DFT results

ZrTiAs, (100)-oriented slab, thickness ≈ 8 Å
functional: MS1
electronic DOS in a window of about ±0.2 eV centered on the Fermi energy: 0.948 states/eV per atom

Y4GaAsS2 (space group P2/m), P substituting for S (site 2 of 2), 1 in 8
functional: r²SCAN
unit-cell edge length a: 7.066 Å
b lattice parameter: 3.974 Å
lattice parameter c: 7.041 Å
average distance from the impurity site to the 6 nearest atoms: 2.823 Å
change in average atomic volume: 0.278 %

IrIn5 (space group No. 51), V_In⁰ (site 1 of 4), In-rich environment, 24 atoms per supercell
functional: HSE06
remark: doubtful: it includes the strain energy of another functional's geometry
formation energy: 1.35 eV

ZnFePO5 (space group P-1), neutral O vacancy (site 4 of 5), 32-atom cell
functional: HSE06
computed largest energy gap near the Fermi level: 2.149 eV
computed HOMO-LUMO gap: 2.149 eV
net spin magnetisation per cell: 0.000 μB
largest local magnetic moment (spin contribution): 4.095 μB

(111) Ba2MgH6 surface (space group No. 225), slab thickness = 13.8 Å
functional: HSE06
computed minimum vertical band gap: 3.653 eV

HfZr2SnSe8 (space group P-3m1), V substituting for Hf, 1 in 4
functional: HSE06+D3(BJ)
remark: doubtful: it includes the strain energy of another functional's geometry
substitutional energy: 2.76 eV

MgCd5ZnTe7 (space group No. 160), Se_Te (site 5 of 7), 1 of 21 replaced
functional: PBE0
computed largest energy gap near the Fermi level: 2.267 eV
computed HOMO-LUMO gap: 2.267 eV

iridium oxide (IrO2) (space group No. 136), (101) facet, slab thickness = 5.2 Å
functional: EV93
electronic DOS in a window of about ±0.2 eV centered on the Fermi energy: 0.594 states/eV per atom